PBEsol run on monoclinic Mg3In3SiGe [Pm], 1 + 1 superlattice (remark: doubtful: it includes the strain energy of another functional's geometry) finished: formation energy = 0.02 eV per atom
PBEsol run on BaCaZrNbO6 [Cm], 1 + 1 superlattice finished: volume = 13.7 Å³ per atom
PBE run on Ta4CN2 [I-4m2] finished: density of states within about 0.4 eV of the Fermi level = 0.391 states/eV per atom
PET-OMat-S (machine-learned potential) run on monoclinic SnMoNi6 [P2_1/m], 2 + 2 superlattice finished: bulk modulus = 190 GPa